Simulation summary

crystal; case; method; remark; result
polar orthorhombic HfO2 with both Sn substitution (3.12% of cation sites) and uncompensated O-site vacancies (3.12% of O sites); 0 GPa, Hf31SnO62 quasirandom supercell, single configuration; r²SCAN+rVV10; -; "mean Born effective charge of Sn 1.92 e; mean Born effective charge of Hf 5.23 e; mean Born effective charge of O -2.65 e"
Sn-doped m-Hf0.5Zr0.5O2 (P21/c), 6.25 cat% Sn; polar-phase (001) in-plane lattice, ε_∥ = 0%, this phase in its lowest-energy epitaxial orientation, single quasirandom Hf15Zr15Sn2O64 supercell; r²SCAN+rVV10; -; "mean Born effective charge of Sn 4.57 e; mean Born effective charge of Hf 5.17 e; mean Born effective charge of Zr 5.24 e; mean Born effective charge of O -2.58 e"
Sn-doped t-HfO2 (P42/nmc, 6.25% Sn on cation sites); polar-phase (001) in-plane lattice, ε_∥ = -2%, this phase in its lowest-energy epitaxial orientation, single quasirandom Hf30Sn2O64 supercell; r²SCAN+rVV10; the tetragonal cell is distorted, and is tetragonal only on average; "mean Born effective charge of Sn 4.38 e; mean Born effective charge of Hf 5.18 e; mean Born effective charge of O -2.57 e"